Computed values

crystal & case & method & remark & result \\
\hline
Si(100)-(2×1), with one OH and one H on each dimer, and every OH on the same side of the row & etch step (*Si)2(*SiH)Si(OH) + HF(g) + HF(g) → (*Si)(*SiH)SiF(OH) + *SiH + HF(g) (HF breaking the Si-Si back bond, with a second HF as the proton's relay), 1.18 nm² cell & transition-state theory on ωB97M-V//r2SCAN+rVV10 with a CCSD(T) cluster correction & r2SCAN+rVV10 missed its lab check on barriers & log10 of the rate constant (s⁻¹) from the adsorbed state at 25 °C -16.6; log10 of the rate constant (s⁻¹) from the adsorbed state at 250 °C -3.7; log10 of the rate constant (s⁻¹) from the adsorbed state at 600 °C 3.2 \\
amorphous SiO2 surface bearing 4.1 OH groups per nm² & reaction O-H* + O-AlMe2* → (O)2AlMe* + CH4 (later ligand exchange; following O-H* + AlMe3 → O-AlMe2* + CH4; the grafted Al is bonded to one O and one OH of the surface), 1.45 nm² cell & transition-state theory on ωB97M-V//r2SCAN+rVV10 with a CCSD(T) cluster correction & r2SCAN+rVV10 missed its lab check on barriers; a higher saddle may lie on the way; one patch of a glass that a learned potential made & log10 k (k in s⁻¹) at 100 °C 4.1; log10 k (k in s⁻¹) at 200 °C 5.9; log10 k (k in s⁻¹) at 300 °C 7.0; log10 k (k in s⁻¹) at 400 °C 7.8 \\
Ga-adatom-stabilized clean GaN(0001)-(2×2) surface & reaction GaCl3(g) → GaCl2* + Cl* (dissociative adsorption; GaCl2 goes to the Ga adatom and Cl to the Ga rest atom) at an adatom and the nearest rest atom (bare Ga and bare Ga), 1.05 nm² cell & transition-state theory on r2SCAN+rVV10 & this method missed its lab check on barriers; the saddle may be that of another motion & log10 of the rate constant in s⁻¹ from the adsorbed state at 700 °C 9.9; log10 of the rate constant in s⁻¹ from the adsorbed state at 900 °C 10.4; log10 of the rate constant in s⁻¹ from the adsorbed state at 1100 °C 10.7 \\
H-covered Si0.5Ge0.5(001)-2×1, strained to the lattice of Si (−2.0%) & reaction Si3H8(g) + H* → SiH3* + Si2H6(g) (exchange with a surface group; the molecule's Si atom gives one of its own H atoms to the leaving group, and takes the surface's) at a surface Si atom, 2.36 nm² cell & transition-state theory on ωB97M-V//r2SCAN+rVV10 with a CCSD(T) cluster correction & not checked against measurements; a higher saddle may lie on the way; one random arrangement of the alloy & log10 of the rate constant in s⁻¹ from the adsorbed state at 800 °C 3.0; log10 of the rate constant in s⁻¹ from the adsorbed state at 1000 °C 4.6 \\
beta-Si3N4 (0001) surface, 6.0 NH2/nm² + 6.0 NH/nm² & reaction N-H* + SiMe3(NMe2) → N-SiMe2(NMe2)* + CH4 (first ligand exchange), 1.50 nm² cell & transition-state theory on HSE06-D3(BJ)//r2SCAN+rVV10 & r2SCAN+rVV10 missed its lab check on barriers & log10 of the rate constant in s⁻¹ from the adsorbed state at 100 °C -21.0; log10 of the rate constant in s⁻¹ from the adsorbed state at 200 °C -14.3; log10 of the rate constant in s⁻¹ from the adsorbed state at 300 °C -10.0; log10 of the rate constant in s⁻¹ from the adsorbed state at 400 °C -6.9 \\
clean α-Al2O3(0001) & ligand transfer O* + NbCl5 → O-NbCl4* + Cl*, which hands Cl to a top Al atom (originally bonded to 3 O), 1.37 nm² cell & transition-state theory on rev-vdW-DF2//r2SCAN+rVV10 & not checked against measurements; a higher saddle may lie on the way & log10 of the rate constant (s⁻¹) from the adsorbed state at 150 °C 12.0; log10 of the rate constant (s⁻¹) from the adsorbed state at 250 °C 12.1 \\
amorphous HfO2 with 6.7 F per nm² & ligand transfer F* + Si(CH3)4 → CH3* + SiF(CH3)3, which hands CH3 to a top Hf atom (originally bonded to 5 F and 1 O), 1.19 nm² cell & transition-state theory on r2SCAN+rVV10 & this method missed its lab check on barriers; one patch of a glass that a learned potential made; the surface is metastable, as it has a lower form & log10 of the rate constant (s⁻¹) from the adsorbed state at 150 °C -11.3; log10 of the rate constant (s⁻¹) from the adsorbed state at 250 °C -6.9; log10 of the rate constant (s⁻¹) from the adsorbed state at 350 °C -3.9 \\
clean Si(001)-2×1, strained by −3.0% in its plane & reaction C (adatom) + Si (top layer) → C (top layer) + Si (adatom) (an adatom's exchange into the top layer), 2.22 nm² cell & transition-state theory on HSE06-D3(BJ)//r2SCAN+rVV10 & not checked against measurements & log10 k (k in s⁻¹) at 400 °C 5.1; log10 k (k in s⁻¹) at 600 °C 6.9; log10 k (k in s⁻¹) at 800 °C 8.1; log10 k (k in s⁻¹) at 1000 °C 8.9 \\
amorphous InGaZnO4 surface bearing 6.9 OH groups per nm² & reaction O-H* + O-MoF5* → (O)2MoF4* + HF (later ligand exchange; following O-H* + MoF6 → O-MoF5* + HF; the grafted Mo is bonded to one O and one OH of the surface), 1.16 nm² cell & transition-state theory on HSE06-D3(BJ)//r2SCAN+rVV10 & r2SCAN+rVV10 missed its lab check on barriers; one patch of a glass that a learned potential made & log10 k (k in s⁻¹) at 100 °C 1.5; log10 k (k in s⁻¹) at 200 °C 4.0; log10 k (k in s⁻¹) at 300 °C 5.6; log10 k (k in s⁻¹) at 400 °C 6.7 \\